DFT results

When V_{Sr}^{0} in SrHgO2 (space group R-3m) (28-atom supercell, referenced to the pure elements) is calculated with DFT-PBEsol, the defect formation energy is 9.44 eV.
We ran PET-OMat-S (machine-learned potential) on ScTa4Fe5 (space group P4/mmm) and found that its shear modulus (Hill average) is 67.75 GPa, its Young's modulus (Hill average) is 180.7 GPa, its elastic constant C11 is 284.8 GPa, its elastic constant C12 is 133.8 GPa, its elastic constant C13 is 133.6 GPa and its elastic constant C33 is 259.2 GPa.
We ran DFT-r2SCAN on the (100) facet of Au3Ag2In2 (space group C2/m) (11.8-Å-thick slab) and found that its calculated band gap is 0.00 eV.
When Ga2SiO (space group Fdd2) is calculated with DFT-r2SCAN, the volume is 16.6 Å³/atom.
We ran DFT-PBEsol on the (001) surface of TiFeP (space group Pnma) (13.4 Å film) and found that its surface energy is 2.99 J/m2.
When Zr_{Pd}^{0} in ZrPdIn2 (space group P4/mmm) (32-atom supercell, referenced to the pure elements) is calculated with DFT-PBEsol, the defect formation energy is 1.58 eV.
We ran HSE06+D3(BJ) on WMoVSe6 (space group Cm) and found that its largest spin moment on one atom is 1.230 μB.
When a sheet of AsP5 (space group Cm) (N = 3 layers) is calculated with PET-MAD-S 1.6+D3(BJ) (machine-learned potential), the cleavage energy is 0.44 J/m2.
When the (010) facet of Hf2ZrCoCu2Al3 (space group Amm2) (5.6-Å-thick slab) is calculated with DFT-r2SCAN, the density of states within about 0.2 eV of the Fermi level is 0.704 states/eV per atom.
When Bi_{Se} in SrLaAsSe (space group R3m) (substitution level 1/7) is calculated with DFT-HSE06, the calculated gap between filled and empty levels is 0.000 eV and the largest spin moment on one atom is 0.267 μB.
We ran DFT-HSE06 on the (010) facet of MgRhSi2 (space group Cmcm) (4.5-Å-thick slab) and found that its work function is 4.42 eV.
When V_{Cu}^{0} (next to 10 Cu and 2 Si) in Cu5Si (space group P-62m) (supercell of 36 atoms, under silicon-rich conditions) is calculated with vdW-DF2 (remark: doubtful: it includes the strain energy of another functional's geometry), the defect formation energy is -0.09 eV.